Simulation summary

trigonal HfSeTe (P3m1, no. 156), +3.6% uniaxial strain along [11-20]
functional: r2SCAN+D3(BJ)
lattice constant a: 3.871 Å
lattice constant c: 19.41 Å
density: 7.464 g/cm³
mean distance to the nearest neighbour: 2.755 Å
shortest distance from Te to its first shell of neighbours: 2.853 Å
longest distance from Te to its first shell of neighbours: 2.904 Å